| Crystal | Case | Method | Remark | Energy barrier for interlayer sliding [meV per unit cell] | Interlayer sliding barrier per unit area [meV/Å²] |
|---|---|---|---|---|---|
| 2L α-In2Se3 (tetrahedral sides inward, AcBbA/BcCaB → AcBbA/CaAbC sliding) | sites lettered from the bottom, anions in capitals | DFT-LDA | not checked against measurements; a layer's own planes slip at some shifts, so it may keep its form only by symmetry; a change to the β form may be easier than sliding | 21.50 | 1.566 |